Compound & Space group & System & Theory & Remark & Result \\
\hline
ZrSi2 & Cmcm & free-standing 0.84 nm thick (110) film, 14 atomic layers, both faces Si-terminated and cut 0.37 Å above the next Si layer & PBEsol on rescaled r2SCAN geometries & - & density of states at the Fermi level 0.406 states/(eV atom) \\
NbAs & #109 & free-standing 1.13 nm thick (112) film, thickness: 10 atomic layers, termination: asymmetric (Nb on top), adsorbate: O (ordered, top side only), coverage: 3.2 atoms/nm² & PBEsol + non-self-consistent spin-orbit coupling on rescaled r2SCAN geometries & functionals differ widely on its moments & density of states at the Fermi level (per atom of the conductor) 0.494 states/(eV atom) \\